Crystal & Symmetry & System & Functional & Result \\
\hline
orthorhombic MgCdSSe & Pmm2 & at 0.5 gigapascals & vdW-DF-cx & calculated band gap 1.7 eV \\
rhombohedral Na$_2$SrPbBr$_6$ & R3 & - & HSE06 & calculated min. direct gap 4.859 eV \\